| compound | space group | theory | result |
|---|---|---|---|
| F6GeTi | R3, rhombohedral | HSE | theoretical band gap 5.03 eV |
| potassium iron molybdenum oxide (K3FeMo2O9) | Cmcm, orthorhombic | r²SCAN | volume 17.8 Å³/atom |
| Mo2O2BrCl5 | Cm | r²SCAN+U+rVV10 | formation energy -1.22 eV/atom |
| Li3BiO4 | P42/mnm | r²SCAN | volume 10.1 Å³/atom |
| vanadium manganese carbide (V4Mn4C) | P4/mmm, tetragonal | r²SCAN | bulk modulus 121 GPa |
| Co2CuIn2NiTi2 | P-4m2, tetragonal | r²SCAN | density 8.23 g/cm³; energy above competing phases 12 meV/atom; cohesive energy 4.30 eV/atom; states at Fermi level 0.44 per eV per atom |
| RuNb2O7 | P1 | r²SCAN+rVV10 | net magnetic moment 0.00 μB/atom |
| Cu3BeO4 | P42/mmc | HSE | net magnetic moment 0.00 μB/atom |
| HfOsTe | F-43m | r²SCAN+rVV10 | net magnetic moment 0.00 μB/atom |
| B2CaO6Tc | R-3, rhombohedral | HSE | theoretical band gap 3.61 eV |
| zinc indium telluride (ZnIn2Te4) | I-42m, tetragonal | r²SCAN+rVV10 | volume 33.6 Å³/atom |
| LaSSb (111) | P21/m, monoclinic | r²SCAN+rVV10 | ionization energy 3.49 eV |
| yttrium indium nitride (Y3InN4) | Cmcm, orthorhombic | r²SCAN | density 6.18 g/cm³; energy above competing phases 54 meV/atom; cohesive energy 5.68 eV/atom |
| ZrTiS6 | Pm | r²SCAN | electronic permittivity by r2SCAN 8.23 |
| iron titanium oxide (Fe4Ti3O12) | C2/m, monoclinic | r²SCAN+U | formation energy -2.42 eV/atom |
| intermetallic Co3Ni4 | Cmcm, orthorhombic | r²SCAN | formation energy -0.02 eV/atom |